| compound | symmetry | system | method | γ_surf [J m⁻²] |
|---|---|---|---|---|
| BaCaTi2O6 | Pmc21 | (100) surface | DFT-r2SCAN | 1.1 |